Computed values

unsupported 8-cation-layer (001) slab cleaved from ferroelectric o-Hf0.5Zr0.5O2 (Pca21), polar along c, alternating Hf/Zr cation planes, lateral lattice relaxed (areas as cut), bare surfaces named after the polarization direction as cut
functional: r2SCAN+rVV10
remark: not checked against measurements; the film left that phase as it relaxed, and what it became depends on the search
effective CN in cation plane 7, counted from the surface toward which the polarization points: 6.2
effective CN in cation plane 8, counted from the surface toward which the polarization points: 5.1

the aqueous cleavage of the Si-N bond of Si(OH)3-N(SiH3)2 (a cluster model of silicon nitride) by HF, 3 further explicit waters, etchant at 1 mol/L, associative path
functional: PBE0-D3(BJ)/SMD//B3LYP-D4
remark: this method missed its lab check; ωB97M-V's Si-N barriers are far below those from measured etch rates
free energy of activation ΔG_act (25 °C, max. rise from reactants or any prior minimum): 63.1 kJ mol⁻¹
log10 k (Eyring, per bond, k in s⁻¹, 25 °C, 1 M etchant): 1.7

dissociative attachment of a free electron to MnO(OH) (gas phase, products Mn(OH)⁻ and O)
functional: B2GP-PLYP-D3(BJ)//ωB97X-D3(BJ)
remark: not checked against measurements
reaction threshold energy from thermochemistry at 0 K: 2.94 eV

dried amorphous SiO2, with strained, exposed Si and 1.4 free OH per nm², reaction HfCl4 → HfCl3* + Cl* at a full inhibitor layer of aniline (bound by aniline → C6H6N* + H*; 1.4 per nm²), less one molecule per cell,, 1.45 nm² cell, gas at 10 Pa
functional: transition-state theory on HSE06-D3(BJ)//r2SCAN+rVV10
remark: not checked against measurements; one patch of a glass that a learned potential made; the slab has a lower form; with estimated vibrations
Arrhenius activation energy Ea with the adsorbed state as initial state, T = 250 °C: 0.57 eV
log10(k/s⁻¹) from the adsorbed state at 250 °C: 7.6
log10 of the back-reaction rate constant in s⁻¹ at 250 °C: -12.6
log10 of the reaction probability at 250 °C: 0.0

β-gallium oxide in C2/m, no. 12, H at an interstitial site neighboring a Ga vacancy (H(i)–V(Ga)), charge -1, spin 1/2, on the Ga site with 4 O at a mean 1.84 Å, about Cs symmetry, nucleus: O with 2 Ga at 1.98 Å, with the most spin
functional: r2SCAN on HSE06 geometries
remark: in a test radical the isotropic part was over 25% off the all-electron value
¹⁷O hyperfine coupling (Axx + Ayy + Azz)/3: -102 MHz
¹⁷O dipolar hyperfine coupling T (A∥ = a_iso + 2T): -131 MHz

Au2ScAl in Fm-3m, r2SCAN structure
functional: r2SCAN + Boltzmann transport with a constant mean free path
remark: not checked against measurements
orbital magnetoresistance with the field perpendicular to the current (three-axis average, field × mean free path = 100 T nm): 1.3 %
orbital magnetoresistance with the field perpendicular to the current (three-axis average, field × mean free path = 1000 T nm): 40 %
longitudinal orbital MR (three-axis average, field × mean free path = 100 T nm): 0.83 %
longitudinal orbital MR (three-axis average, field × mean free path = 1000 T nm): 10 %

otherwise H-covered Si(001)-2×1, reaction H2Se(g) → SeH* + H* (dissociative adsorption) at the two atoms of one dimer (bare Si and bare Si), 2.36 nm² cell
functional: r2SCAN+rVV10
bond distance of the new Se-Si bond in the product state: 2.30 angstrom
bond distance of the new H-Si bond in the product state: 1.49 angstrom

gas-phase reaction TaH3Cp2 → TaH2Cp2 + H
functional: r2SCAN-D4//PBE0-D3(BJ)
remark: not checked against measurements
ΔH_rxn at 298 K: 263.8 kJ mol⁻¹

restructured pre-fluorinated rutile TiO2(110) carrying terminal and bridge-bonded F, following adsorption of 3.5 HF molecules per nm², in-plane supercell area: 1.15 nm2
functional: HSE06//r2SCAN+rVV10
remark: a rebuilt layer, which a real surface needn't reach; sensitive to the slab's thickness
ΔE_vac vs. the unmodified surface (referenced to the potential deep in the slab): -0.48 eV

amorphous InGaZnO4 of low density (5.24 g/cm³), O atom (neighbours Zn at 1.87 Å (which has 3 O), Zn at 1.98 Å (4 O), Zn at 2.08 Å (4 O), In at 2.20 Å (3 O); 2.55 Å from the defect) at an O vacancy (charge 0; the missing O was bonded to 3 In and 1 Zn; nearest metals In at 1.5 Å, In at 2.0 Å, Zn at 2.8 Å, In at 2.8 Å and In at 3.3 Å)
functional: LAK ΔSCF on r2SCAN geometries
remark: not checked against measurements; a learned potential made the glass
O 1s core-level binding energy shift relative to the O average in the defect-free film: 0.00 eV

bare (10-10)-oriented GaN substrate, etch step SF4(g) → F (on 1 Ga) + SF3 (on 1 Ga and 1 N) (SF4 breaking its S-F bond), lateral cell size: 0.99 nm²
functional: HSE06-D3(BJ)//r2SCAN+rVV10
computed gap between the highest occupied and lowest unoccupied levels of the thin slab before reaction, including surface states: 2.82 eV
highest occupied orbital energy of the initial slab on the absolute vacuum scale: -6.30 eV
pre-reaction lowest unoccupied energy level of the slab with respect to vacuum: -3.49 eV
computed thin-slab energy gap with the products still on the surface, taking surface states into account: 2.91 eV

a free-standing (110) film of 8 cation layers cut from polar orthorhombic (Pca21) HfO2, polar axis c, with 3 NH3 taken up on each face per 36 Å² cell
functional: PBEsol on r2SCAN+rVV10 geometries
remark: not checked against measurements
surface energy per unit area (mean of both faces, relative to the crystal and free NH3 at 0 K): 0.2 J/m²
excess energy over the bulk monoclinic (P21/c) polymorph and free NH3 molecules at 0 K: 116.0 meV per cation
polymorph energy of the bulk from which the slab was cut, measured from the monoclinic (P21/c) bulk: 60.0 meV per cation
adsorption energy per NH3 relative to the bare film (negative if favorable): -1.128 eV

Al + In system (two neutral atoms in free space), lowest electronic state identified
functional: scalar-relativistic r2SCAN
excitation energy from the lowest to the next electron configuration found at 0.3 Å: 0.42 eV
excitation energy from the lowest to the next electron configuration found at 0.8 Å: 0.53 eV
excitation energy from the lowest to the next electron configuration found at 0.9 Å: 0.52 eV
excitation energy from the lowest to the next electron configuration found at 1.1 Å: 0.33 eV
excitation energy from the lowest to the next electron configuration found at 1.2 Å: 0.57 eV
excitation energy from the lowest to the next electron configuration found at 1.3 Å: 0.76 eV

monoclinic ZrO2 in P21/c, Te on O's site, on the O site with 4 Zr neighbours at a mean 2.21 Å, net spin 1 μB at charge +5 and 0 μB at charge +4, in a metastable form at charge +5
functional: DD-r2SCAN
remark: it has rearranged away from the named sites; one charge is never the lowest (negative U); an unsure charge correction
mass-weighted atomic displacement between the relaxed +5 and +4 charge states: 3.23 amu^½ Å
max. atomic displacement, +5/+4: 0.21 angstrom

gaseous Si2H6, name: disilane
functional: PBE0-D3(BJ)//ωB97X-D3(BJ)
remark: not checked against measurements; the ion is at best metastable
adiabatic electron affinity: -0.41 eV
E(neutral) − E(anion) at the anion's equilibrium geometry: 0.73 eV

C + Ta system (two neutral atoms in free space), lowest-energy electronic solution found, head-on encounter, energy as ECM
functional: scalar-relativistic CCSD(T)
remark: not checked against measurements
turning-point distance for a collision energy of 300 eV: 0.637 angstrom
turning-point distance for a collision energy of 1000 eV: 0.4369 angstrom
turning-point distance for a collision energy of 3000 eV: 0.2902 angstrom